Computed values

At the HSE06 level, Cr substituting for Zn in wurtzite ZnO (charge +2, spin 1, about C3v symmetry, nucleus: Zn with 4 O at 1.94 to 2.11 Å, 3.27 Å from the atom with the most spin, mean of 9 alike) shows a ⁶⁷Zn electric quadrupole coupling e²qQ/h of 23.9 MHz, a η_Q of 0.12, a Voronoi spin population of the atom of 0.003 electrons, a s-projected spin magnetization within the atom's PAW sphere of 0.001 electrons and a net p-electron spin within the atom's projector augmented-wave sphere of 0.002 electrons.